Simulation summary

At the r2SCAN meta-GGA level, Ca₂Pd₄GaSb₃ (P4̄m2, tetragonal) shows an ε2 at 0.5 eV excluding the intraband (Drude) term of 61, an ε2 at 0.75 eV excluding the intraband (Drude) term of 33, an ε2 at 1 eV excluding the intraband (Drude) term of 24, an ε2 at 1.25 eV excluding the intraband (Drude) term of 19, an ε2 at 1.5 eV excluding the intraband (Drude) term of 17 and an ε2 at 2 eV excluding the intraband (Drude) term of 8.7.
According to r2SCAN shifted to the HSE06 gap, Ba₅Al₃F₁₉ (I4/m, tetragonal) has a direct absorption edge (α = 1 μm⁻¹) of 9.40 eV, a calculated absorption edge offset above Eg of 0.13 eV, a direct absorption edge (α = 10 μm⁻¹) of 10.42 eV, an optical absorption coefficient for vertical transitions at a wavelength of 589 nm of 0.00 per μm and an ideal solar cell efficiency for a 0.5 μm thick absorber with direct absorption only of 0.0 %.